DFT results

orthorhombic Cd2ZnLi3Rb3S6 in F222, orthorhombic was studied in DFT-PBEsol, where its RbLiCdS2–RbLiZnS2 mixing energy (I-4m2 endmembers as reference) equals -2.072 meV/atom and its directionally averaged hole effective mass (harmonic mean) equals 0.765 m₀.